Computed values

formula & symmetry & case & observed & method & remark & computed E$_{gap}$ [eV] \\
\hline
AgGeInSe$_4$ & I$\bar{4}$, no. 82 & uniaxially strained by +0.5% along [001] & unstrained AgGeInSe4 (tetragonal): band gap 1.58 eV & DD-r2SCANH & - & 2.13 \\
AsGa$_2$Mg$_4$N$_8$P & Pm, no. 6 & - & - & HSE06 hybrid DFT & - & 3.78 \\
AsMgPSn & Cc, no. 9 & - & - & B3PW91 & - & 1.93 \\
cesium potassium lithium antimonide (CsKLiSb) & R3m, no. 160 & - & - & N12-SX & - & 0.59 \\
SnPb5SiC & I-4 & - & - & HSE12s & - & 0.00 \\
AlGeSb & R$\bar{3}$m, no. 166 & - & - & DFT (PBEsol) & - & 0.00 \\
GeSi$_3$ & P$\bar{4}$m2, no. 115 & applied [100]–[001] shear of +3% & - & DFT (PBEsol) & doubtful: the gap is so narrow that the bands may be crossed or inverted & 0.09 \\
hafnium molybdenum gallium carbide (HfMoGaC) & P$\bar{3}$m1, no. 164 & - & - & HSE06 hybrid DFT & - & 0.00 \\